First-principles data

BAs (001) contacted by Er by r2SCAN with HSE06 band edges (remark: this method failed a lab check: a barrier's change between two contacts on one III–V crystal; this method failed a lab check: a barrier's change between two nitrides or other such compounds on Si or Ge; 4f levels left out) -> Schottky barrier height for electrons 1.05 eV, Schottky barrier height for holes 0.707 eV
SrHCl (001) (P4/nmm) grown on Rb₂HgO₂ (001) (I4/mmm), lattice match 2 by r2SCAN+rVV10 -> work of separation (WoS) 0.159 J/m2, shortest interfacial contact distance 3.35 angstrom, interface dipole (ID) 0.108 eV
P63mc ZnO(11-20) on R-3 ZnSnF6(01-12) by r2SCAN+rVV10 -> work of separation (WoS) 1.30 J/m2, shortest interfacial contact distance 1.99 angstrom, interface dipole (ID) -2.62 eV
LaSb (100) (Fm3̄m)/KH (100) (Fm3̄m) stack by r2SCAN+rVV10 with HSE06 band edges (remark: this method failed a lab check: a barrier's change between two metals on one substrate) -> Schottky barrier height for electrons 1.18 eV, Schottky barrier height for holes 3.33 eV